Rb3MgHg2F9 in P-3m1 was studied in r²SCAN, where its Rb 4p orbital occupancy per atom equals 6.0, its centre of gravity of the occupied Rb 4p states with respect to the top of the valence band equals -8.30 eV, its Hg 5d orbital occupancy per atom equals 9.9, its centre of gravity of the occupied Hg 5d states with respect to the top of the valence band equals -3.99 eV, its F 2p orbital occupancy per atom equals 5.8 and its centre of gravity of the occupied F 2p states with respect to the top of the valence band equals -2.35 eV. La$_2$Pd$_3$PtSb$_4$ in P$\bar{4}$m2, #115 was studied in r²SCAN, where its La 5d orbital occupancy per atom equals 2.1, its mean energy of the filled lanthanum 5d states measured from the Fermi level equals -2.53 eV, its La 4f orbital occupancy per atom equals 0.2, its mean energy of the filled lanthanum 4f states measured from the Fermi level equals -1.76 eV, its Pd 4d orbital occupancy per atom equals 9.3 and its mean energy of the filled palladium 4d states measured from the Fermi level equals -3.63 eV. Within r2SCAN+rVV10, BiIn3Te2 in I4/mmm is found to have a Bi 6s orbital occupancy per atom of 1.7, a mean energy of the filled bismuth 6s states measured from the Fermi level of -10.86 eV, a Bi 6p orbital occupancy per atom of 3.3, a mean energy of the filled bismuth 6p states measured from the Fermi level of -2.67 eV, an In 5s orbital occupancy per atom of 1.4 and a mean energy of the filled indium 5s states measured from the Fermi level of -4.95 eV. CaCrGe3 in P63/mmc was studied in r²SCAN, where its Cr 3d orbital occupancy per atom equals 5.1, its mean energy of the filled chromium 3d states measured from the Fermi level equals -2.04 eV, its Ge 4s orbital occupancy per atom equals 1.5, its mean energy of the filled germanium 4s states measured from the Fermi level equals -8.61 eV, its Ge 4p orbital occupancy per atom equals 3.1 and its mean energy of the filled germanium 4p states measured from the Fermi level equals -2.94 eV. Within r²SCAN, Y$_2$RhIrGa in Imm2, #44 is found to have a Ga 4s orbital occupancy per atom of 1.2, a mean energy of the filled gallium 4s states measured from the Fermi level of -7.18 eV, a Ga 4p orbital occupancy per atom of 2.2 and a mean energy of the filled gallium 4p states measured from the Fermi level of -3.23 eV. La$_2$PtS in R$\bar{3}$m, #166 was studied in r2SCAN+rVV10, where its S 3p orbital occupancy per atom equals 4.6 and its mean energy of the filled sulfur 3p states measured from the Fermi level equals -4.16 eV. PbMn$_2$F$_8$ in I$\bar{4}$2m, #121 was studied in r2SCAN+U, where its F 2p orbital occupancy per atom equals 5.6 and its centre of gravity of the occupied F 2p states with respect to the top of the valence band equals -3.55 eV. Within r²SCAN, ordered Cs$_{0.5}$K$_{1.5}$CdPb in Pm, #6 is found to have a Cs 5p orbital occupancy per atom of 6.0, a centre of gravity of the occupied Cs 5p states with respect to the top of the valence band of -9.99 eV, a K 3p orbital occupancy per atom of 6.0, a centre of gravity of the occupied K 3p states with respect to the top of the valence band of -15.46 eV, a Cd 4d orbital occupancy per atom of 10 and a centre of gravity of the occupied Cd 4d states with respect to the top of the valence band of -8.89 eV. YMg$_7$ in P$\bar{6}$m2, #187 was studied in r²SCAN, where its Y 4d orbital occupancy per atom equals 3.0 and its mean energy of the filled yttrium 4d states measured from the Fermi level equals -1.29 eV. AuCu3-type TmIn$_3$ was studied in r²SCAN, where its Tm 5d orbital occupancy per atom equals 2.4, its mean energy of the filled thulium 5d states measured from the Fermi level equals -2.32 eV, its In 5s orbital occupancy per atom equals 1.1, its mean energy of the filled indium 5s states measured from the Fermi level equals -5.58 eV, its In 5p orbital occupancy per atom equals 2.0 and its mean energy of the filled indium 5p states measured from the Fermi level equals -3.29 eV. antiperovskite Ba$_3$SnO in Pm$\bar{3}$m, #221 was studied in r2SCAN+rVV10, where its Ba 5p orbital occupancy per atom equals 5.9, its mean energy of the filled barium 5p states measured from the Fermi level equals -14.11 eV, its Sn 5s orbital occupancy per atom equals 1.7, its mean energy of the filled tin 5s states measured from the Fermi level equals -6.41 eV, its Sn 5p orbital occupancy per atom equals 4.3 and its mean energy of the filled tin 5p states measured from the Fermi level equals -1.08 eV. Within r2SCAN+rVV10, AuSn$_4$Te$_5$ in I4/mmm, #139 is found to have an Au 5d orbital occupancy per atom of 9.7, a mean energy of the filled gold 5d states measured from the Fermi level of -3.85 eV, a Sn 5s orbital occupancy per atom of 1.8, a mean energy of the filled tin 5s states measured from the Fermi level of -6.47 eV, a Sn 5p orbital occupancy per atom of 2.0 and a Te 5s orbital occupancy per atom of 1.8. Within r2SCAN+rVV10, C18H18ClNO in P-1 is found to have a N 2p orbital occupancy per atom of 3.7, a centre of gravity of the occupied N 2p states with respect to the top of the valence band of -5.98 eV, a Cl 3p orbital occupancy per atom of 5.1 and a centre of gravity of the occupied Cl 3p states with respect to the top of the valence band of -3.42 eV. Within r²SCAN, SrSi(AsO4)2 in C2/m is found to have a Si 3p orbital occupancy per atom of 0.9, a centre of gravity of the occupied Si 3p states with respect to the top of the valence band of -6.30 eV, an As 4s orbital occupancy per atom of 0.5, a centre of gravity of the occupied As 4s states with respect to the top of the valence band of -9.05 eV, an As 4p orbital occupancy per atom of 1.2 and a centre of gravity of the occupied As 4p states with respect to the top of the valence band of -5.08 eV. Within r²SCAN, EuPd$_3$Al$_2$ in P6/mmm, #191 is found to have a Eu 5d orbital occupancy per atom of 1.5, a mean energy of the filled europium 5d states measured from the Fermi level of -3.26 eV, a Eu 4f orbital occupancy per atom of 6.8, a mean energy of the filled europium 4f states measured from the Fermi level of -0.33 eV, a Pd 4d orbital occupancy per atom of 9.3 and a mean energy of the filled palladium 4d states measured from the Fermi level of -3.67 eV. RhGa$_3$ in Cmcm, #63 was studied in r²SCAN, where its Rh 4d orbital occupancy per atom equals 8.4, its mean energy of the filled rhodium 4d states measured from the Fermi level equals -3.00 eV, its Ga 4s orbital occupancy per atom equals 1.1, its mean energy of the filled gallium 4s states measured from the Fermi level equals -6.33 eV, its Ga 4p orbital occupancy per atom equals 1.9 and its mean energy of the filled gallium 4p states measured from the Fermi level equals -4.18 eV. Pd$_3$PtB in Immm, #71 was studied in r²SCAN, where its Pd 4d orbital occupancy per atom equals 9.3, its mean energy of the filled palladium 4d states measured from the Fermi level equals -2.71 eV, its Pt 5d orbital occupancy per atom equals 8.9, its mean energy of the filled platinum 5d states measured from the Fermi level equals -3.52 eV, its B 2p orbital occupancy per atom equals 2.3 and its mean energy of the filled boron 2p states measured from the Fermi level equals -5.37 eV. La$_2$Cu$_2$O$_5$ in P$\bar{1}$, #2 was studied in r2SCAN+U, where its La 5d orbital occupancy per atom equals 1.2, its centre of gravity of the occupied La 5d states with respect to the top of the valence band equals -2.91 eV, its La 4f orbital occupancy per atom equals 0.2, its centre of gravity of the occupied La 4f states with respect to the top of the valence band equals -1.99 eV, its Cu 3d orbital occupancy per atom equals 9.2 and its centre of gravity of the occupied Cu 3d states with respect to the top of the valence band equals -3.81 eV. Within r²SCAN, ZrRhGe in P$\bar{6}$2m, #189 is found to have a Zr 4d orbital occupancy per atom of 3.0, a mean energy of the filled zirconium 4d states measured from the Fermi level of -2.65 eV, a Rh 4d orbital occupancy per atom of 8.3, a mean energy of the filled rhodium 4d states measured from the Fermi level of -3.02 eV, a Ge 4s orbital occupancy per atom of 1.3 and a mean energy of the filled germanium 4s states measured from the Fermi level of -9.66 eV. Within r²SCAN, MgGe(PO$_4$)$_2$ in C2/m, #12 is found to have an O 2p orbital occupancy per atom of 5.1 and a centre of gravity of the occupied O 2p states with respect to the top of the valence band of -3.38 eV. LaRhAs in I4$_1$md, #109 was studied in r²SCAN, where its La 5d orbital occupancy per atom equals 2.0, its mean energy of the filled lanthanum 5d states measured from the Fermi level equals -2.56 eV, its La 4f orbital occupancy per atom equals 0.2, its mean energy of the filled lanthanum 4f states measured from the Fermi level equals -1.66 eV, its Rh 4d orbital occupancy per atom equals 8.4 and its mean energy of the filled rhodium 4d states measured from the Fermi level equals -2.28 eV. CaYGa$_2$Al$_2$ in P$\bar{3}$m1, #164 was studied in r²SCAN, where its Y 4d orbital occupancy per atom equals 2.0, its mean energy of the filled yttrium 4d states measured from the Fermi level equals -2.07 eV, its Ga 4s orbital occupancy per atom equals 1.0, its mean energy of the filled gallium 4s states measured from the Fermi level equals -6.97 eV, its Ga 4p orbital occupancy per atom equals 2.7 and its mean energy of the filled gallium 4p states measured from the Fermi level equals -2.36 eV. Within r²SCAN, La4Pd3Au5 in Pm is found to have an Au 5d orbital occupancy per atom of 9.6 and a mean energy of the filled gold 5d states measured from the Fermi level of -4.68 eV. Within r2SCAN+rVV10, HgSn$_2$Bi$_2$ in C2/m, #12 is found to have a Hg 5d orbital occupancy per atom of 9.9, a mean energy of the filled mercury 5d states measured from the Fermi level of -7.43 eV, a Sn 5s orbital occupancy per atom of 1.6, a mean energy of the filled tin 5s states measured from the Fermi level of -6.94 eV, a Sn 5p orbital occupancy per atom of 2.5 and a mean energy of the filled tin 5p states measured from the Fermi level of -3.13 eV.